Computed values

When SrAgSH in P4/nmm (same cell size and shape as SrAgSF) is calculated with HSE06@PBE, the calculated E_gap is 2.32 eV.

We ran DFT-PBEsol on a sheet of ordered W0.5Mo0.5S2 (+2.25% in-plane biaxial strain) and found that its total energy per atom referenced to zero strain is 14.81 meV/atom and its mean in-plane stress (σxx + σyy)/2 (negative in compression) is 3.695 N/m.

We ran PET-OMat-S (machine-learned potential) on Ru4Mo3 in R-3m and found that its elastic constant C44 is 90.58 GPa, its Poisson's ratio νH in the Hill approximation is 0.326, its polycrystalline longitudinal elastic wave velocity vl is 6.021 km/s, its isotropic aggregate VS is 3.062 km/s and its elastic Debye temperature θD is 417.5 K.

When Cd3Zn2S3Se2 in Cm (+0.75% axial strain in the [001] direction) is calculated with PET-MAD-S 1.6 (machine-learned potential), the atomic volume is 24.2 Å^3/atom.